Computed values

At the DFT-r2SCAN level, MnFePt2 (space group P4/mmm) (remark: not the ground state) shows a magnetic moment per atom of 2.04 μ_B/atom.
At the WC level, HfZrCrN3 (space group P3m1) (+1.5% uniaxial strain along [1-100]) shows a magnetic moment per atom of 0.00 μ_B/atom.